## Mg<sub>2</sub>ZnO<sub>3</sub> in P2/m, Zn-site Au (AuZn), substitution level 1/8
r²SCAN+rVV10 results
net spin magnetic moment per cell: 1 μ_B
largest atomic spin magnetic moment: 0.447 μ_B